Simulation summary

Sc3Sb2S (P-3m1), (11-20) surface, 3.9 Å film / DFT-PBEsol / surface energy 0.95 J/m²
monoclinic Hf10VSnSb4 (C2), Zr_Hf (6-fold site), substitution level 1/20 / DFT-PBEsol / density of states within about 0.4 eV of the Fermi level 0.806 states/eV per atom
hexagonal V4AuC2S (P-6m2), Fe_V (site 2 of 2), substitution level 1/16 / DFT (r2SCAN) / lattice constant a 3.033 Å / lattice constant c 11.78 Å / mean distance from the doped site to its 3 nearest neighbours 1.908 Å / change in volume per atom -0.630 %
trigonal MgPbSnSe3(11-20) slab (P3m1), 4.1 Å thick film / DFT-PBEsol / surface energy 0.24 J/m²
tetragonal BaMgCu(100) slab (P4/nmm), 10.8 Å thick film / SG4 / calculated band gap 0.00 eV
monoclinic Nb2Ti3C5 (C2/m) / DFT (LDA) (remark: doubtful: it includes the strain energy of another functional's geometry) / energy of formation -0.83 eV per atom
rhombohedral In3Ga4PAs6 (R3m), neutral Ga_In (site 1 of 3), vs. pure elements, 42 atoms/cell / DFT (LDA) (remark: doubtful: it includes the strain energy of another functional's geometry) / defect formation energy -0.30 eV
orthorhombic MgHg2S3(100) slab (Cmc21), 18.4 Å thick film / HSE12 / calculated band gap 2.42 eV